Calculated properties

Crystal; Space group; System; Functional; Remark; Result
chalcopyrite zinc tin diphosphide; -; cobalt on the zinc site (Co_Zn), 25% Co substitution; PBEsol+DMFT; -; "maximum dynamically screened moment of a d shell in the paramagnetic state 2.585 μB; max. d-shell μ_inst 2.697 μB"
Magnéli phase Ti₅O₉; -; manganese on the titanium site (Mn_Ti) (site 1 of 6), site fraction 1/10; PBEsol+DMFT; -; "maximum dynamically screened moment of a d shell in the paramagnetic state 4.722 μB; max. d-shell μ_inst 4.753 μB"
CoPtGe; No. 156; (112̄0) facet, 6.1-Å-thick slab; PBEsol+DMFT; -; "maximum dynamically screened moment of a d shell in the paramagnetic state 1.352 μB; max. d-shell μ_inst 1.729 μB; m*/m_band 3.485"
Hf2IrRhCo2Ga2; P-4m2; -; PBEsol+DMFT; -; "maximum dynamically screened moment of a d shell in the paramagnetic state 0.654 μB; max. d-shell μ_inst 1.501 μB; m*/m_band 1.965"
Cu₄Ni₄Pd; No. 139; (001) facet, 7.1-Å-thick slab; PBEsol+DMFT; -; "maximum dynamically screened moment of a d shell in the paramagnetic state 0.760 μB; max. d-shell μ_inst 1.028 μB; m*/m_band 5.408"
L12 Pt₃Cr; No. 221; zinc on the chromium site (Zn_Cr), site fraction 1/8; PBEsol+DMFT; -; "maximum dynamically screened moment of a d shell in the paramagnetic state 3.357 μB; max. d-shell μ_inst 3.642 μB"
MnFe3Se4; P-42m; -; PBEsol+DMFT; -; "maximum dynamically screened moment of a d shell in the paramagnetic state 1.974 μB; max. d-shell μ_inst 2.566 μB"
geikielite (magnesium titanium trioxide); No. 148; rhodium on the titanium site (Rh_Ti), site fraction 1/8; PBEsol+DMFT; -; "maximum dynamically screened moment of a d shell in the paramagnetic state 0.811 μB; max. d-shell μ_inst 1.405 μB"
ZnFe₄Ti; No. 216; gallium on the zinc site (Ga_Zn), site fraction 1/4; PBEsol+DMFT; -; "maximum dynamically screened moment of a d shell in the paramagnetic state 1.123 μB; max. d-shell μ_inst 2.062 μB"
Ba2CoB2O6; C2/m; (100) surface, 4.2 Å film; PBEsol+DMFT; not the ground state; "maximum dynamically screened moment of a d shell in the paramagnetic state 2.882 μB; max. d-shell μ_inst 2.911 μB"
Mn₃LiS₄F₂; No. 164; tin on the manganese site (Sn_Mn) (next to 3 F and 3 S), site fraction 1/9; PBEsol+DMFT; -; "maximum dynamically screened moment of a d shell in the paramagnetic state 4.726 μB; max. d-shell μ_inst 4.751 μB"
HfCoSi; Pnma; -; PBEsol+DMFT; -; "maximum dynamically screened moment of a d shell in the paramagnetic state 0.173 μB; max. d-shell μ_inst 1.405 μB"
SnMn₂F₆; No. 162; (112̄0) facet, 8.3-Å-thick slab; PBEsol+DMFT; -; "maximum dynamically screened moment of a d shell in the paramagnetic state 4.918 μB; max. d-shell μ_inst 4.926 μB"
RuRh3; P63/mmc; -; PBEsol+DMFT; -; "maximum dynamically screened moment of a d shell in the paramagnetic state 0.224 μB; max. d-shell μ_inst 1.637 μB; m*/m_band 1.233"
Ga₂Mn₂YC; No. 123; neutral interstitial yttrium (Yᵢ), 24-site supercell; PBEsol+DMFT; -; "maximum dynamically screened moment of a d shell in the paramagnetic state 1.332 μB; max. d-shell μ_inst 2.349 μB"
IrCo2Ni; I-4m2; neutral Ir vacancy, 32-atom cell; PBEsol+DMFT; -; "maximum dynamically screened moment of a d shell in the paramagnetic state 0.961 μB; max. d-shell μ_inst 1.698 μB"
Cr₅RbS₈; No. 12; -; PBEsol+DMFT; -; "maximum dynamically screened moment of a d shell in the paramagnetic state 3.012 μB; max. d-shell μ_inst 3.241 μB"
LaNiO3; C2/c; -; PBEsol+DMFT; -; "maximum dynamically screened moment of a d shell in the paramagnetic state 0.533 μB; max. d-shell μ_inst 1.337 μB; m*/m_band 2.581"
Fe₂TiSi; No. 225; (110) facet, 4.0-Å-thick slab; PBEsol+DMFT; -; "maximum dynamically screened moment of a d shell in the paramagnetic state 0.661 μB; max. d-shell μ_inst 1.843 μB; m*/m_band 1.832"
Pd₅Ti₃; No. 123; -; PBEsol+DMFT; -; "maximum dynamically screened moment of a d shell in the paramagnetic state 0.199 μB; max. d-shell μ_inst 1.609 μB"
CsCl-type cobalt monosilicide; No. 221; iron on the silicon site (Fe_Si), site fraction 1/16; PBEsol+DMFT; -; "maximum dynamically screened moment of a d shell in the paramagnetic state 2.344 μB; max. d-shell μ_inst 2.572 μB"
GaRhZr; No. 189; (101̄0) facet, 6.2-Å-thick slab; PBEsol+DMFT; -; "maximum dynamically screened moment of a d shell in the paramagnetic state 0.048 μB; max. d-shell μ_inst 1.216 μB; m*/m_band 1.020"
SnV; No. 139; -; PBEsol+DMFT; -; "maximum dynamically screened moment of a d shell in the paramagnetic state 0.292 μB; max. d-shell μ_inst 1.925 μB; m*/m_band 1.317"
Ga₄NiCo₂Ir; No. 166; (101̄0) facet, 3.6-Å-thick slab; PBEsol+DMFT; -; "maximum dynamically screened moment of a d shell in the paramagnetic state 1.132 μB; max. d-shell μ_inst 1.652 μB; m*/m_band 2.977"